Crystal, Symmetry, System, Functional, Remark, Result
hexagonal GaBr₂I, #194, -, r2SCAN+rVV10, doubtful: it includes the strain energy of another functional's geometry, formation energy per atom -0.5 eV atom⁻¹
orthorhombic HfBa₂STe₂Se, #71, under biaxial strain of +0.8% in the (010) plane, M11, -, calculated VBM–CBM gap 5.4 eV
CrMn2Fe, Fm-3m, -, r2SCAN, doubtful, formation energy per atom 0.0 eV atom⁻¹
orthorhombic Ga₂Ba₂O₅, #74, -, LDA, -, electron effective mass m* 0.19 m_0
triclinic C₁₂H₁₆NiO₂Se₈, #2, -, HISS, -, calculated lowest direct band-gap energy E_dir 0.769 eV
tetragonal Nb₃Si₂, #127, -, r2SCAN, -, average DOS within approximately ±0.2 eV of the Fermi level 0.598 states/eV per atom
trigonal Ni₃Co₅Pt₂, #156, -, WC, -, average DOS within approximately ±0.2 eV of the Fermi level 1.083 states/eV per atom; near-E_F spin polarization -69.49 %; largest on-site spin moment 1.862 μB
triclinic SrPS₄, #2, -, DD-PBE0, -, calculated VBM–CBM gap 3.4 eV
monoclinic SnInCd₂, #11, -, r2SCAN, -, cell volume per atom 25 A^3/atom
monoclinic AuSi₄As₂, #12, lattice fixed to that of AuSi₄P₂, optB88-vdW, -, calculated VBM–CBM gap 0.0 eV
orthorhombic chlorogermane, #36, P = 1 GPa, DD-r2SCANH, -, calculated VBM–CBM gap 7.6 eV
cubic CdIr₂Sc, #225, lattice fixed to that of ScIr₂In, HSEsol, -, calculated VBM–CBM gap 0.0 eV
hexagonal Sn₃Rh₂RuU₃, #174, -, PBEsol+SOC, -, average DOS within approximately ±0.2 eV of the Fermi level 1.677 states/eV per atom; largest on-site spin moment 1.563 μB; largest orbital moment magnitude on any atom 2.200 μB
cubic InCo₂Ge, #225, -, r2SCAN, -, calculated VBM–CBM gap 0.0 eV
monoclinic ordered Zn₀.₇₅Hg₀.₂₅Se, #8, -, HSE06, -, calculated lowest direct band-gap energy E_dir 1.464 eV
rhombohedral SnCuS₃, #148, -, r2SCAN+rVV10, doubtful: it includes the strain energy of another functional's geometry, formation energy per atom -0.3 eV atom⁻¹